First-principles data

orthorhombic Ga2Al2Cr3 (No. 65) by r2SCAN (remark: doubtful: it includes the strain energy of another functional's geometry) => formation energy 0.04 eV per atom
monoclinic HgSnPb2S4 (No. 10) by MACE-MPA-0 (machine-learned potential) => formation energy -0.35 eV per atom